DFT results

When LaLuTa2O8 in P2 (on the lattice of YLuTa2O8) is calculated with r2SCAN, the conduction-band effective mass is 1.77 m0.
We ran LDA on monoclinic Cs₂FeGaS₄ in No. 5 (remark: doubtful) and found that its conduction-band effective mass is 3.20 m0.
As measured, unstrained AlAs (F-43m) has an electron mass of 0.35 m_e (density-of-states, approximate). When AlAs (uniaxial strain ε = +1.5% along [111]) is calculated with PBE, the conduction-band effective mass is 0.33 m0.
We ran RPBE on a 2D slab of ordered Hf₀.₆Zr₀.₄S₂ (remark: doubtful) and found that its conduction-band effective mass is 0.52 m0.